[r2SCAN, from the Fermi surface] TaNiPt2 [I4/mmm]: mean plasma frequency = 4.57 eV